Simulation summary

With DFT-PBEsol, we obtain for the band of the rock of CH3 bonded to O (mixed with the O-C stretch of CH3 bonded to O; 7 modes per cell) at the reacting site after the step Si-H* + Hf(OMe)4 → Si-Hf(OMe)3* + MeOH on Si(100)-(2×1) with the dangling bond of each dimer atom saturated by H (cell area 1.2 nm²) (remark: not checked against measurements; the product may have lower forms) an infrared intensity (per cell, field normal to the surface) of 2.8 km/mol.
Calculations on the gas-phase oxidative addition Rh(EtCp) + SiH2Cl2 → RhH(SiHCl2)(EtCp) with ωB97X-D3(BJ) (remark: a species has a lower, rearranged form; an atom bridges the metal and another atom in the product) yield a Si-H distance (broken bond, in the product) of 2.22 Å, a Si-H Mayer bond order (broken bond, in the product) of 0.19, a Rh-Si distance (new bond in the product) of 2.19 Å, a Rh-Si Mayer bond order (new bond in the product) of 0.96, a Rh-H distance (new bond in the product) of 1.57 Å and a Rh-H Mayer bond order (new bond in the product) of 0.74.
With PBEsol on r2SCAN geometries, we obtain for yttrium in place of an iridium atom in amorphous Ir₄₅Ta₅₅ (mean of the per-site values) (remark: not checked against measurements; a learned potential made the glass; only 2 sites gave a value) a substitution energy (against bulk Y and bulk Ir) of 2.21 eV.
With TASK on r2SCAN geometries, we obtain for Zn-doped Ge (Fd-3m, 3.12 at.% substitutional Zn, 1.4×10²¹ cm⁻³) (periodic dopants in the neutral charge state, undoped r2SCAN lattice vectors, spin-orbit effects omitted, bottom of the conduction band taken at L) (remark: not checked against measurements) a Fermi level below the valence band edge (undoped host with as many holes in jellium) of 0.791 eV.
With ωB97M-V/SMD//B3LYP-D4, we obtain for aqueous-phase scission of the silicon–oxygen bond in Si(OH)₃-OSi(OH)₂F (a molecular model for SiO₂) by H₃PO₄ (associative pathway, 3 additional explicit waters, etchant concentration 1 mol/L) (remark: this method missed its lab check) a Gibbs energy barrier at 25 °C (largest rise from the reactants or any minimum reached first) of 72.0 kJ/mol, a log10 of the Eyring rate per bond in s⁻¹ (25 °C, 1 mol/L of etchant) of 0.2 and a log10 of the second-order Eyring rate constant per bond in L mol⁻¹ s⁻¹ (25 °C, dilute limit) of 0.2.
Calculations on the reaction 2 N (adatoms) → N2(g) (desorption of a group V dimer) at two adatoms in neighbouring hollows (bare N and bare N) on clean GaN(0001) with N adatoms, strained by −3.0% in its plane (not counting the cost of moving one adatom there from the 2×2 pattern, 0.99 nm² cell) with RPBE//r2SCAN+rVV10 (remark: not checked against measurements; a spin crossing wasn't calculated; its electronic state is in doubt; the forward barrier counts from a state in which a bond has already changed) yield an activation barrier (from an intermediate) of 2.94 eV.
Calculations on substitutional N_Si near the interface of SiO₂ with an Si(001) substrate (depth 8.9 Å in Si (interface 1), site coordinated by 4 Si) with DFT-HSE06 (remark: one site in one model; this method missed its lab check) yield a vertical level above valence band of Si (charge 0 to -1) of 1.13 eV, a relaxation energy after the vertical transition (charge 0 to -1) of 0.21 eV, a vertical level above valence band of Si (charge -1 to 0) of 0.62 eV, a relaxation energy after the vertical transition (charge -1 to 0) of 0.30 eV and a mass-weighted displacement ΔQ between the charge states (0/-1) of 2.2 amu^½ Å.
Calculations on a bilayer of α-In2Se3-type In2Te3 (fourfold side down) sliding from AbBcA BcCaB to AbBcA CaAbC stacking (stacking written from the bottom layer up, anion sites capitalized) with optB86b-vdW (remark: not checked against measurements; rough, as the gap is nearly or fully closed; a layer's own planes slip at some shifts, so it may keep its form only by symmetry) yield a change in the electrostatic potential step (vacuum above minus below) of 27.8 mV and a switchable 2D polarization (half the magnitude of the change in the vertical dipole per area) of 0.123 pC/m.